Computed values

Zn_Ir in a-Ir$_{45}$Ta$_{55}$, average over sites by RPBE on r2SCAN geometries (remark: not checked against measurements; a learned potential made the glass; only 2 sites gave a value) -> E$_{f}$ of the substitutional defect relative to bulk Zn and bulk Ir 0.86 eV
Ir in place of one Si atom 4.4 Å below the Si-terminated tetragonal WSi2(112) surface by r2SCAN+rVV10 on rescaled rev-vdW-DF2 geometries (remark: the same calculation in rev-vdW-DF2 missed its lab check on pure metals) -> substitutional formation energy E$_{form}$ (Ir supplied by solid iridium, Si removed to solid silicon) 2.55 eV
Cu in place of one Al atom in the top plane of the Al-terminated NiAl(100) surface by BEEF-vdW on rescaled rev-vdW-DF2 geometries (remark: the same calculation in rev-vdW-DF2 missed its lab check on pure metals; the clean slab may be magnetic) -> substitutional formation energy E$_{form}$ (Cu supplied by solid copper, Al removed to solid aluminum) 0.14 eV
Ti substituting for one Si atom at a depth of 5.6 Å in Si-terminated ZrSi$_{2}$(021), c < a < b setting, Ti moves off the lattice site on relaxation by rev-vdW-DF2 (remark: this method missed its lab check on pure metals) -> substitutional formation energy E$_{form}$ (Ti supplied by solid titanium, Si removed to solid silicon) 1.12 eV